With r2SCAN, we obtain for Co3Ge3Sc in Pnma a calculated band gap of 0.0 eV. With r2SCAN+rVV10, we obtain for Bi2HfO6Pd in P2_1/c a density of 9.28 g/cm³, an energy above competing phases of 52 meV/atom and a cohesive energy of 5.24 eV/atom. With r2SCAN+rVV10, we obtain for GaReI6 in P-1 a volume of 38 Å³/atom. Calculations on MnRu3 in P6_3/mmc with r2SCAN yield a largest atomic moment of 3.27 μB, a magnetisation of 0.25 T, a size of the spin polarisation at Fermi level of 4 % and a lead of parallel spins over the best other order of 168 meV per magnetic atom. Calculations on Mn2TiSn in Fm-3m (double counting: fixed, bands: r2scan, kelvin: 600) with r2SCAN+DMFT at 600 K with a fixed double counting yield a magnetic ions' share of the states at the poorer edge of the gap by DMFT, taken as 0 if there is no gap or a wide band sets it of 0.00 %. Calculations on GaNbMoO7 in P-3 with r2SCAN+rVV10 yield a formation energy of -2.3 eV/atom. With r2SCAN, we obtain for Na3FeN2 in Ia-3 a volume of 13 Å³/atom. With HSEsol, we obtain for PaRbS3 in Pm-3m a calculated band gap of 2.1 eV. Calculations on Co4FeIr in P-6m2 with r2SCAN yield a calculated band gap of 0.0 eV. With r2SCAN, we obtain for Al3FeHf2 in Pmna a density of 8.35 g/cm³, an energy above competing phases of -19 meV/atom, a cohesive energy of 5.20 eV/atom and a states at Fermi level of 0.59 per eV per atom. With r2SCAN, we obtain for CrRhV4 in P-3m1 a volume of 13 Å³/atom. With r2SCAN, we obtain for TiMn3Al2Ge2 in P-4m2 a formation energy of -0.3 eV/atom. Calculations on AlFe4GeO8 in P2_13 with HSE06 yield a calculated least direct gap of 1.75 eV. With r2SCAN+U, we obtain for Nb2O4V in P1 a formation energy of -2.5 eV/atom. Calculations on Lu2MgO6Sn in P2_1/c with an optimally tuned hybrid (PBE-based) yield a tuned share of exact exchange at short range of 28.0 % and a spread of the Wannier function that it's tuned on of 1.12 Å². With rev-vdW-DF2, we obtain for SSb2Te2 in R-3m a volume of 30 Å³/atom.